Computed values

- clean Ru(0001), surface Ru atom (bonded to 9 Ru, and to C of the adsorbate; level with the adsorbate-free surface's top heavy atom) beside intact adsorbed CF3, coverage = 0.99/nm2: r2SCAN+rVV10 shortest bond length Ru-Ru 2.60 Å, longest bond length Ru-Ru 2.72 Å, bond length Ru-C (to the adsorbate) 2.09 Å